DFT results

B4Ba2Ir2Rh3 in No. 69 | DFT (r2SCAN) | elastic shear modulus: 82.7 GPa | Young's modulus of elasticity: 211 GPa | Poisson's ratio (μ): 0.28 | volumetric mass density: 10.1 g/cm^3 | bulk modulus (K): 153 GPa | elastic anisotropy index Aᵁ: 0.38
O10P2SrV2 in No. 43 | r²SCAN+U | elastic shear modulus: 66.8 GPa | Young's modulus of elasticity: 168 GPa | Poisson's ratio (μ): 0.26 | volumetric mass density: 3.96 g/cm^3 | bulk modulus (K): 114 GPa | elastic anisotropy index Aᵁ: 0.65